Computed values

[r2SCAN with semicore states] low-density amorphous InGaZnO₄ (5.24 g/cm³), Ga atom (bonded to 4 O at 1.77 to 1.94 Å), non-defective cell, melt-quench realization 7 (remark: such values missed their lab check; a learned potential made the glass): ⁷¹Ga C_Q = -29.7 MHz